First-principles data

The N_O–Ti_Hf complex in monoclinic HfO2 [P2_1/c] (charge +2, spin 1/2, on the O site with 3 Hf at a mean 2.08 Å, about C1 symmetry, nucleus: Hf with 7 O at 2.02 to 2.25 Å, 3.04 Å from the atom with the most spin) was studied in DD-PBE0 on HSE06 geometries, where its net spin on the atom (in its Voronoi cell) equals 0.011 electrons.
An Ir_Nb center in tetragonal NbAl3 [I4/mmm] was studied in r2SCAN meta-GGA (remark: not checked against measurements), where its solution energy (against bulk Ir and bulk Nb) equals 0.62 eV.
A surface Zn atom (bonded to 2 F and 3 O; 1.3 Å below the adsorbate-free surface's top heavy atom) beside reacted XeF2 (split into FXe (on O) and F (on Zn)) on fluorinated wurtzite ZnO(10-10) (F coverage 11.9 nm⁻²) (adsorption density 0.75 nm⁻²) was studied in HSE06 ΔSCF on r²SCAN+rVV10 geometries (remark: its lab check passed, but had no case like this; the surface is metastable, as it has a lower form; other products may be lower), where its core-level Zn 2p3/2 binding-energy shift (relative to the substrate's own line) equals 0.55 eV.
O adsorbed at 7.2 per nm² on H-terminated Ge(111) (one H on each top Ge) (1.25 nm^2 surface supercell) was studied in r²SCAN+rVV10 (remark: from a provisional projection), where its mean ICOHP of the intact back bonds to Ge before the modification (surface Ge bonded to 1 O of the added atoms) equals -5.29 eV and its mean ICOHP of the intact back bonds to Ge after the modification (surface Ge bonded to 1 O of the added atoms) equals -5.38 eV.
the product complex of the gas-phase ligand exchange SiH(OCH3)3 + AlH3 → SiH2(OCH3)2 + AlH2(CH3O) (singlet) was studied in ωB97M-V//ωB97X-D3(BJ) (remark: not checked against measurements), where its enthalpy at 298 K relative to the separated reactants equals -124.5 kJ/mol.
the gas-phase abstraction ZrF4 + GeH3 → ZrF3 + GeH3F was studied in ωB97M-V//ωB97X-D3(BJ) (remark: this method missed its lab check on transition metals' reaction enthalpies), where its reaction enthalpy at 298 K equals 120.1 kJ/mol, its Gibbs energy of reaction at 100 °C and 1 bar equals 115.4 kJ/mol, its Gibbs energy of reaction at 200 °C and 1 bar equals 114.7 kJ/mol, its Gibbs energy of reaction at 300 °C and 1 bar equals 114.2 kJ/mol and its Gibbs energy of reaction at 400 °C and 1 bar equals 113.8 kJ/mol.
Within RPBE//rev-vdW-DF2, an adlayer of MeCp on Al-terminated D023-ZrAl3(110) (cell cross-section 1.47 nm^2) (remark: not checked against measurements; lies above a mixture of thinner and denser layers in rev-vdW-DF2) is found to have a mean formation energy per adsorbate (3.4 per nm², against CH4(g) and H2(g)) of 7.47 eV.
Within rev-vdW-DF2, the reaction Si2H6* → 2 SiH3* on Si-terminated C54-TiSi2(111) precovered with 5.9 I per nm² (cell cross-section 1.36 nm^2) (remark: this method missed its lab check on clean surfaces' barriers; the layer has a lower arrangement that the search missed; the saddle has no imaginary mode on a rigid slab; the surface itself rearranges; the layer rearranges into a higher form than its reference, and a lower one may exist) is found to have an activation barrier from the adsorbed reactant of 1.21 eV and an energy of the transition state relative to the gas-phase reactant of 0.82 eV.